Calculated properties

Compound; Space group; Case; Functional; WF [eV]
Ti6CO3N2; C2/m; (100) surface, ending in Ti over TiON; DFT (r2SCAN); 2.18
CaPdAl; Pbcm; (1 0 0) face, terminated by Ca over Pd; DFT (r2SCAN); 2.63
La2Co3NiP4; P-4m2; (1 0 0) face, terminated by LaCo2P2 over LaCoNiP2; DFT (r2SCAN); 3.74
Er6MnBi2; P-62m; (11-20) face, terminated by 2 Er over MnBi2; r2SCAN+rVV10; 3.25
CaZn2Al2; I4/mmm; (0 0 1) face, terminated by Zn over 2 Al; DFT (r2SCAN); 3.90
Y4MgZn3; Pmmm; (011) surface, ending in Y (out of YMg) over YZn; DFT (r2SCAN); 3.05
Na4AuTl; Fmmm; (0 0 1) face, terminated by 2 Na over Tl; DFT (r2SCAN); 2.73
dinickel phosphide; P-62m; (11-21) face, terminated by NiP over Ni; DFT (r2SCAN); 4.99
Zr4NiP; P4/mcc; (1 0 0) face, terminated by Zr over P; DFT (r2SCAN); 2.94
VWP4; Cm; (0 0 1) face, terminated by a half-occupied layer of P over V; DFT (r2SCAN); 4.39
silver gallium telluride; P-4m2; (1 0 0) face, terminated by AgTe over GaTe; r2SCAN+rVV10; 5.24
Sr3FeRhO7; I4mm; (103) surface, ending in FeO over O; DFT (r2SCAN); 4.75
Ca2Zn2Bi3; C2/m; (10-1) surface, ending in Zn over CaBi2; r2SCAN+rVV10; 3.59
DyCuSb2; P4/nmm; (001) surface, ending in 2 Sb over Dy; DFT (r2SCAN); 5.10
ordered W0.25Mo0.75; Fm-3m; (1 1 0) face, terminated by WMo3 over WMo3; DFT (r2SCAN); 4.63
Sc5ZrZn4; P4/mmm; (0 0 1) face, terminated by Sc over Zn, Sc, Zn and Sc; DFT (r2SCAN); 3.28
NbP; P-6m2; (10-10) surface, ending in Nb over P; DFT (r2SCAN); 4.13
L21 Co2VAl; -; (1 1 1) face, terminated by Co over Al; DFT (r2SCAN); 3.89
Sc2GeS; R-3m; (10-11) face, terminated by a half-occupied layer of S over Sc; DFT (r2SCAN); 4.36
Mn5Si3-type Zr5Si3; P63/mcm; (0001) face, terminated by 2 Zr over Zr3Si3; DFT (r2SCAN); 2.84
GaGeO3; P-31m; (10-11) face, terminated by O over Ga; DFT (r2SCAN); 5.62
Mg2Rh3Sb2; R3m; (01-12) surface, ending in half a plane of Mg over Rh; DFT (r2SCAN); 3.81
MnRhAs; P-62m; (0001) face, terminated by Rh3As2 over Mn3As; DFT (r2SCAN); 5.01
Sc2RuAl3; P63/mmc; (10-11) surface, ending in half a plane of Ru over 2 Al; DFT (r2SCAN); 3.88
Zr3Cu; P4/mmm; (1 1 0) face, terminated by Zr3Cu over Zr3Cu; DFT (r2SCAN); 3.86
L21 Pd2TiAl; -; (1 0 0) face, terminated by a half-occupied layer of Pd over TiAl; DFT (r2SCAN); 4.22
CrTa2Se2S4; R3m; (0001) surface, ending in S over Ta, S and Se; r2SCAN+rVV10; 6.00
CuAgGa4; P4/mmm; (1 0 0) face, terminated by a half-occupied layer of CuGa2 over AgGa2; DFT (r2SCAN); 4.48
SrLaZn2Si2; P-3m1; (10-10) face, terminated by ZnSi over SrLa; DFT (r2SCAN); 4.57
Ti4InGaN2; P-6m2; (0001) surface, ending in half a plane of In over Ti; DFT (r2SCAN); 4.48
La2In; P-6m2; (0001) face, terminated by LaIn over La; DFT (r2SCAN); 3.38
ZrBe5; P6/mmm; (0001) face, terminated by ZrBe2 over 3 Be; DFT (r2SCAN); 4.43